Computed values

We ran RPBE on rescaled PBEsol geometries on the Ga impurity on the (110) surface of Mo (space group Im$\bar{3}$m, No. 229) (referenced to substitutional Ga on a mid-terrace Mo site in the topmost layer, unreconstructed stepped (5 4 $\bar{1}$) with 11.5 Å terraces and step edges parallel to [1$\bar{1}$1], one Ga every 8.1 Å along the step direction) (remark: not checked against measurements) and found that its site energy for substitution of a step-edge Mo atom is -0.18 eV, its E$_{site}$ (solute replacing top-layer Mo at the step foot) is 0.82 eV, its site energy of the solute adsorbed at the step, with a bulk reservoir for the extra molybdenum atom is 0.01 eV and its site energy as a terrace adatom (extra Mo atom referenced to the bulk) is 0.68 eV.
When Ga-site Ti paired with a native O interstitial in β-Ga$_{2}$O$_{3}$ (space group C2/m, No. 12) (charge 0, spin 1/2, on the Ga site with 6 O at a mean 2.00 Å, about C1 symmetry, nucleus: O with 2 Ga at 1.88 to 1.94 Å, 1 Ti at 1.95 Å and 1 O at 1.97 Å, 1.97 Å from the atom with the most spin) is calculated with hybrid DFT (HSE06) (remark: this charge is never the stable one), the smallest-magnitude principal value of the ¹⁷O hyperfine tensor is -5.84 MHz, the ¹⁷O principal hyperfine coupling constant (middle by magnitude) is -7.40 MHz, the ¹⁷O A-tensor eigenvalue of largest magnitude is -171 MHz and the A$_{iso}$^core(¹⁷O) is 47.5 MHz.
We ran PBEsol ΔSCF on HSE06 geometries on a Si atom (bonded to 1 H at 1.80 Å and 3 C at 1.81 Å; bonded to the added H; 3.8 Å into the 4H-SiC from the interface at the Si face (0001) of 4H-SiC) at interstitial H (charge +1; 2.0 Å into the 4H-SiC from the interface at the Si face (0001) of 4H-SiC) in a stack of nitrided SiO$_{2}$ on the (0001) and (000-1) faces of 4H-SiC (remark: atoms' shifts narrowly missed their lab check; one small model of the interface; the frozen core made Si's shifts 12% too large in test molecules) and found that its Si 2p binding energy shift with respect to the average in the interior of defect-free 4H-SiC is 1.10 eV, its Si 2p initial-state shift with respect to the average binding energy in the interior of the 4H-SiC without the defect is 1.21 eV and its Si 2p final-state shift with respect to the mean line in the interior of pristine 4H-SiC is -0.11 eV.
We ran DFT (r2SCAN) on an O atom (bonded to 4 In; 3.11 Å from the defect) at interstitial H (charge -1; as a hydroxyl; nearest metals Ga at 2.4 Å, In at 2.5 Å, In at 2.6 Å, Ga at 2.9 Å and In at 3.1 Å) in amorphous In-Ga-Zn oxide (In:Ga:Zn = 3:1:1) (remark: not checked against measurements; a learned potential made the glass; it may ionize in a larger cell; metals trap two of the electrons, and in HSE06 such forms are almost never as stable as charge +1; includes a lasting rearrangement of the glass; without the cell's charged background, about 0.2 eV higher per unit of positive charge; with the core hole its sign may differ) and found that its O 1s XPS binding energy shift (initial-state approximation) referenced to the mean of all O sites in the defect-free film is -0.66 eV and its O 1s BE shift (initial state only, same atom, defective minus pristine) is -0.55 eV.
When Ta_2 on clean β-Si$_{3}$N$_{4}$(0001) (most favorable stacked or standing-up configuration) is calculated with r2SCAN+rVV10 (remark: an atom lies within the surface; the surface is metastable, as it has a lower form), the closest Ta···Ta contact within the cluster is 2.37 Å, the shortest bond length to surface N is 2.34 Å, the cluster charge by Bader (QTAIM) partitioning is 2.95 e, the net spin magnetisation of the cluster by Hirshfeld partitioning is 1.3 μ_B and the cluster–substrate binding energy excluding the relaxation of the detached cluster (positive = bound) is 11.07 eV.
When an O vacancy with added 2 F near the interface of SiO2 on Si0.75Ge0.25(001) strained to Si (0.3 Å into the Si0.75Ge0.25 from interface 1) is calculated with HISS (remark: one site in one model; shallow levels aren't counted; includes a wider rearrangement of the stack), the stable charge from the valence band maximum to the conduction band minimum of Si$_{0.75}$Ge$_{0.25}$ is 0.00 e.
When an O atom (bonded to 1 In and 2 Ga; 3.37 Å from the defect) at an O vacancy (charge 0; the missing O was bonded to 2 In, 1 Ga and 1 Zn; nearest metals Zn at 1.5 Å, Ga at 1.7 Å, In at 2.2 Å, In at 2.7 Å and In at 3.2 Å) in amorphous In-Ga-Zn oxide (In:Ga:Zn = 3:2:1) is calculated with HSE06 on r2SCAN geometries (remark: such values missed their lab check; a learned potential made the glass), the ¹⁷O C_Q is 6.19 MHz.
We ran transition-state theory with Eckart tunneling on PBE0-D3(BJ)//ωB97X-D3(BJ) on the gas-phase reaction Si(OCH3)3(CH2CH2CH3) + Si(OH)(OSiH3)3 → Si(OH)(OCH3)2(CH2CH2CH3) + Si(OCH3)(OSiH3)3 (second reactant: a molecular model of a lone silanol; surface modeled: silica) (remark: not checked against measurements; one step's saddle wasn't found in DFT) and found that its log₁₀ of the rate coefficient in cm³ molecule⁻¹ s⁻¹ at 100 °C in the high-pressure limit is -28.7, its log₁₀ of the rate coefficient in cm³ molecule⁻¹ s⁻¹ at 200 °C in the high-pressure limit is -26.6, its log₁₀ of the rate coefficient in cm³ molecule⁻¹ s⁻¹ at 300 °C in the high-pressure limit is -25.3 and its log₁₀ of the rate coefficient in cm³ molecule⁻¹ s⁻¹ at 400 °C in the high-pressure limit is -24.2.
We ran B3LYP-D4/C-PCM on the first intermediate in the aqueous cleavage of the Si-Si bond of SiHF-Si on an edge of a ten-atom cage cut from silicon and capped with H, as on a (100) face (a cluster model of silicon) by NH2O⁻ (3 further explicit waters, etchant at 1 mol/L, associative path; at this point: adduct) and found that its Si–Si distance to the leaving group is 2.367 Å, its length of the new Si-O bond is 1.867 Å and its angle between the newly formed bond and the leaving-group bond is 87 deg.
When AlN (wurtzite), Zn content 16.7% and Ti content 16.7% of cation sites ((0001) film, 0% biaxial strain, Al$_{32}$Zn$_{8}$Ti$_{8}$N$_{48}$ SQS cell, homogeneous polarization switching via the h-BN-like structure) is calculated with HSE06 on r2SCAN+rVV10 geometries, the calculated E$_{gap}$ (at the transition state) is 1.49 eV.
We ran HSE06 on r2SCAN+rVV10 geometries on a bilayer of boron phosphide on MoSSe (Se-Mo-S from the bottom) in AbA Bc stacking (bottom-up stacking notation, uppercase anions, strained into a commensurate 1×1 cell) (remark: not checked against measurements) and found that its VBM at K relative to the vacuum level above is -5.481 eV, its layer 1 contribution to the VBM (layers counted from the bottom) is 2 %, its layer 2 contribution to the VBM (layers counted from the bottom) is 98 %, its E$_{C}$(K) − E$_{vac}$,top is -4.212 eV, its share of the CBM partial charge density in layer 1 from the bottom is 9 % and its share of the CBM partial charge density in layer 2 from the bottom is 91 %.
When C on N's site next to Zr on Al's site in wurtzite AlN (space group P63mc) (charge +1, spin 1/2, about C3v symmetry, nucleus: Zr with 3 N at 2.04 Å and 1 C at 2.10 Å, part of the defect, 2.1 Å from the atom with the most spin) is calculated with r2SCAN on HSE06 geometries (remark: the isotropic part lacks core polarization; in a test radical the isotropic part was over 25% off the all-electron value), the ⁹¹Zr anisotropic hyperfine coupling constant b (A∥ = a + 2b) is -21.8 MHz.
When the reaction Hf-O + CH3OH → Hf-OCH3 + H-O of one molecule with one Hf-O bond in amorphous phase of HfSiO$_{4}$ (at the bond giving the lowest saddle point located) is calculated with rev-vdW-DF2 on r2SCAN+rVV10 geometries (remark: barely checked against measurements; a learned potential made the glass; probably about 0.2 eV too low, to judge by coupled cluster on molecules; the search is unsure in glasses with a metal; includes the molecule's move from another atom, where it may react more easily), the barrier height from the molecule's lowest-energy configuration adjacent to the bond is 0.34 eV.
When a Zn atom (bonded to 4 O; 2.57 Å from the defect) at an O vacancy holding two H (charge +2; as one H on metal and a hydroxyl; the missing O was bonded to 2 In and 2 Zn; nearest metals In at 2.1 Å, In at 2.2 Å, Zn at 2.6 Å, Zn at 3.1 Å and Zn at 3.2 Å) in non-crystalline In–Ga–Zn oxide with [In]:[Ga]:[Zn] = 2:1:3 is calculated with DFT (r2SCAN) (remark: such values missed their lab check; a learned potential made the glass), the electric quadrupole interaction constant C_Q(⁶⁷Zn) is -22.8 MHz and the asymmetry parameter η of the electric field gradient tensor is 0.86.
We ran DFT (r2SCAN) on a pair of substitutional Mn and Cl atoms on the Cu sublattice of Cu (space group Fm$\bar{3}$m, No. 225) (supercell size 108 sites, actual separation 4.99 Å, lattice-site separation 5.05 Å, 1 shared neighboring host atom) (remark: this method missed its lab check on indium's pairs in Cu and Ag) and found that its pair binding energy (positive when binding is favorable) is 0.028 eV.
When H in an interstitial position paired with a native O interstitial in m-HfO$_{2}$ (spin magnetic moments of 1 and 0 μB in charge states -2 and -3, respectively, metastable in charge state -2) is calculated with DD-r2SCAN (remark: one charge is never the lowest (negative U); the pair isn't bound at some charges; the host also self-traps holes; such barriers missed their lab check, and real ones can be far lower), the Marcus barrier for hole capture in charge state -3 is 0.28 eV.
We ran PBEsol ΔSCF on r2SCAN+rVV10 geometries on an F atom (bonded to W; F-W 1.95 Å; one of 2 alike) of intact adsorbed WF6 on clean (10$\bar{1}$0)-oriented GaN surface (surface coverage 1.01 nm⁻²) (remark: its lab check passed, but had no case like this; partly dissociated, with a bond stretched by over 18%; less sure, as electrons probably drifted into a level that the hole pulls down) and found that its E$_{B}$(F 1s) (adsorbate-free surface E$_{vac}$ = 0, calibrated to one experimental line) is 689.77 eV.
When the ZrCl$_{3}$(hmds) + e⁻ → ZrCl$_{3}$⁻ + hmds DEA channel in the gas phase (hmds: bis(trimethylsilyl)amido) is calculated with r2SCAN-D4//ωB97X-D3(BJ) (remark: not checked against measurements; a ground state's spin is unsure), the thermodynamic threshold energy at 0 K is 3.15 eV.
When the reaction Al-O + NH3 → Al-NH2 + H-O of one molecule with one Al-O bond in amorphous Al3O3N (lowest found in a search over such bonds) is calculated with PBE0-D3(BJ) on r2SCAN+rVV10 geometries (remark: the same calculation in r2SCAN+rVV10 missed its lab check on reaction energies; a learned potential made the glass; the search is unsure in glasses with a metal; the attacked bond doesn't fully break), the Δ$_{r}$E relative to the infinitely separated molecule and glass, negative if exoergic is -0.13 eV.
When the reaction Ir(MeCp)(cod)* → Ir(MeCp)* + cod* on Ir(211) precovered with 7.7 O per nm² (1.82 nm² cell, cod: 1,5-cyclooctadiene) is calculated with rev-vdW-DF2 (remark: DFT didn't follow the whole path), the stretched Ir-C bond length in the TS geometry (bond breaking) is 2.28 Å, the transition-state imaginary-mode wavenumber with immobile slab atoms, sign dropped is 39 cm-1, the net charge on the adsorbate at the saddle point (Bader partitioning) is 1.40 e and the ΔE$_{ZPE}$‡ for the forward reaction is 0.01 eV.
We ran PBEsol ΔSCF on r2SCAN+rVV10 geometries on a B atom (bonded to 3 Cl, and to Ge of the surface) of intact adsorbed BCl3 on clean (100) surface of germanium with p(2×2) ordering of buckled dimers (surface coverage 0.78 nm⁻²) (remark: not checked against measurements; partly dissociated, with a bond stretched by over 18%; at best metastable, as a reacted form is lower; less sure, as electrons probably drifted into a level that the hole pulls down) and found that its B 1s chemical shift referenced to the boron atom bonded to 3 Cl in the free BCl$_{3}$ molecule is -3.71 eV.
We ran detailed balance with unit sticking on optB88-vdW//rev-vdW-DF2 on SiCl$_{3}$OCH(CH$_{2}$N(CH$_{3}$)$_{2}$)(CH$_{3}$) on the Ni/Si-terminated (010) surface of NiSi (axes b < a < c) (remark: the same calculation in rev-vdW-DF2 missed its lab check on binding energies; the surface itself rearranges) and found that its base-10 logarithm of the desorption rate constant in s⁻¹ at 200 °C is 4.1, its base-10 logarithm of the desorption rate constant in s⁻¹ at 300 °C is 6.6 and its base-10 logarithm of the desorption rate constant in s⁻¹ at 400 °C is 8.3.
When an O atom (bonded to 2 In and 2 Zn; 3.30 Å from the defect) at interstitial H (charge -1; as a hydroxyl; nearest metals Zn at 2.3 Å, In at 2.6 Å, Ga at 2.8 Å, In at 2.9 Å and Zn at 3.0 Å) in non-crystalline In–Ga–Zn oxide with [In]:[Ga]:[Zn] = 5:1:3 is calculated with DFT (r2SCAN) (remark: not checked against measurements; a learned potential made the glass; it may ionize in a larger cell; metals trap two of the electrons, and in HSE06 such forms are almost never as stable as charge +1; without the cell's charged background, about 0.2 eV higher per unit of positive charge; with the core hole its sign may differ), the O 1s XPS binding energy shift (initial-state approximation) referenced to the mean of all O sites in the defect-free film is -0.17 eV and the O 1s BE shift (initial state only, same atom, defective minus pristine) is 0.11 eV.
When an O atom (bonded to C and Ti, and to Ta of the surface; one of 4 alike) of intact adsorbed Ti(OiPr)4 on uncovered, distorted (100) face of TaN in its cubic phase (surface coverage 0.65 nm⁻²) is calculated with PBEsol ΔSCF on r2SCAN+rVV10 geometries (remark: not checked against measurements; the thin slab distorts; the surface is metastable, as it has a lower form; the slab is probably too thin, so it may be 0.4 eV off; the hole is probably overscreened in this small cell), the core-level O 1s binding-energy shift (relative to O bonded to C and Ti in gaseous Ti(OiPr)4, after adding the adsorbate-free surface's work function) is -0.74 eV.
When the product complex of the gas-phase ligand exchange Nb(N(CH3)2)5 + Al(CH3)3 → Nb(N(CH3)2)4(CH3) + Al(N(CH3)2)(CH3)2 (spin multiplicity 1) is calculated with ωB97X-D3(BJ), the ΔS(298 K, 1 bar) relative to separated reactants is -251.9 J/(mol K), the r(N–Al) for the extra bond linking the two reactants is 1.97 Å, the order of the additional nitrogen-aluminum bond between the two reacting species from Mayer analysis is 0.60 and the sum of Hirshfeld charges on the atoms of the first reactant is 0.26 e.
We ran DFT (r2SCAN) on a Zn atom (bonded to 4 O; 3.24 Å from the defect) at an O vacancy holding one H (charge +1; as H on metal; the missing O was bonded to 3 Ga; nearest metals Ga at 1.6 Å, Ga at 2.2 Å, Ga at 2.7 Å, Zn at 3.2 Å and Ga at 3.5 Å) in amorphous gallium-zinc oxide (2:1 Ga:Zn) (remark: such values missed their lab check; a learned potential made the glass) and found that its electric quadrupole interaction constant C_Q(⁶⁷Zn) is 13.3 MHz and its asymmetry parameter η of the electric field gradient tensor is 0.51.
When outward diffusion of N at the Ti(0001) surface (1.9 N atoms/nm², from its most stable site up to 2.15 Å deep to that on the surface) is calculated with RPBE on rescaled rev-vdW-DF2 geometries (remark: the same calculation in rev-vdW-DF2 missed its lab check; magnetic, but relaxed without spin), the overall activation energy (no ZPE) is 1.18 eV.
We ran ωB97M-V//ωB97X-D3(BJ) on gaseous NiClI and found that its 2S + 1 of the lowest-energy spin state is 3.
When the etch step Br2(g) → Br (held as an anion, near the surface but with no covalent bond to it) + Br (on the site's own Si and its neighbour Si), with the surface's Si-Si (the named bond) parted (the first reaction of Br2 near the Si-Si chain bond of (*Si)(*SiH)SiBr2; once the site has reacted with 1 HBr) on H-terminated Si(110) (one H per surface Si atom) (1.25 nm² surface cell) is calculated with HSE06-D3(BJ)//r2SCAN+rVV10 (remark: r2SCAN+rVV10 missed its lab check on barriers; another bond may react more easily), the activation energy from the adsorbed state is 0.64 eV, the ΔE$_{TS}$ vs. isolated reactants is 0.22 eV, the reverse barrier is 0.39 eV and the overall energy barrier (largest rise from any state to a later one) is 0.64 eV.
We ran harmonic transition-state theory on r2SCAN+rVV10//rev-vdW-DF2 on the Langmuir–Hinshelwood step H$_{2}$* + O* → OH* + H* on Si-terminated Mo$_{5}$Si$_{3}$(110) (remark: the same calculation in rev-vdW-DF2 missed its lab check on barriers; DFT didn't follow the whole path) and found that its common logarithm of the rate constant of the forward reaction in s⁻¹ per site, at 200 °C and unit coverages is 0.8, its common logarithm of the rate constant of the forward reaction in s⁻¹ per site, at 300 °C and unit coverages is 2.2, its common logarithm of the rate constant of the forward reaction in s⁻¹ per site, at 400 °C and unit coverages is 3.2 and its log10 k$_{b}$ (s⁻¹ per site, unit coverages) at 300 °C is 2.8.
When *O$_{3}$ → *O$_{2}$ + *O over Ni(111) is calculated with optB88-vdW//rev-vdW-DF2 (remark: the same calculation in rev-vdW-DF2 missed its lab check; a stray imaginary mode, so a lower structure may lie near; it probably has a faster way to split; no saddle, as the path falls straight to the products; further bonds break past the saddle), the forward barrier on the proposed reaction coordinate, measured from the adsorbed reactant is 0.00 eV.
When Fe_6 cluster on 1L-WS$_{2}$ (adsorbed without reacting with the surface) is calculated with r2SCAN+rVV10 (remark: this method missed its lab check; the flat form isn't level), the energy of the heaped or upright form relative to the flat-lying form is -1.63 eV.